Calculated properties

crystal  symmetry  system  theory  remark  specific surface energy [J m-2]
scheelite-type CrSrO4  -  (001) surface, t_film = 6.1 Å  r2SCAN+rVV10  -  0.6
Ag2V3S6Te  P-62m  (10-10) surface, 4.7 Å film  HSE06  doubtful: it includes the strain energy of another functional's geometry  0.9
SnCdPbTe3  Imm2  (100) surface, t_film = 8.8 Å  LDA  doubtful: it includes the strain energy of another functional's geometry  0.5
AlFeMnNb  F-43m  (110) surface, t_film = 10.4 Å  r²SCAN  doubtful: it includes the strain energy of another functional's geometry  1.8
Zr2HfN  Immm  (010) surface, t_film = 4.4 Å  PET-OMAD-S (machine-learned potential)  -  1.5
ZnNiCoZr  F-43m  (110) surface, t_film = 8.5 Å  LDA  doubtful: it includes the strain energy of another functional's geometry  2.0
Ti4Fe  I4/m  (100) surface, 14.1 Å film  GGA-PBEsol  -  2.4
MoTa  Pmmm  (001) surface, t_film = 11.4 Å  LDA  doubtful: it includes the strain energy of another functional's geometry  3.1
CaCoGa4  Pmma  (001) surface, 13.5 Å film  r²SCAN  -  1.0
Fe8Al3  R-3m  (10-11) surface, 6.9 Å film  EAM (force field)  -  1.7
ε-In2S3  -  (11-20) surface, t_film = 6.6 Å  LDA  doubtful: it includes the strain energy of another functional's geometry  0.6
AlAg5  P-62m  (10-10) surface, t_film = 8.6 Å  r²SCAN  -  1.1
RhIr2Cr  I-4m2  (100) surface, t_film = 7.5 Å  LDA  doubtful: it includes the strain energy of another functional's geometry  3.6
Al4Co2Rh  R-3m  (11-20) surface, t_film = 10.2 Å  GGA-PBEsol  -  2.1
VNi2Ga  P4/mmm  (110) surface, 3.7 Å film  PET-OMat-S (machine-learned potential)  -  1.8
Ni3Pt2Co  P3m1  (11-20) surface, t_film = 7.9 Å  HSE06  doubtful: it includes the strain energy of another functional's geometry  1.9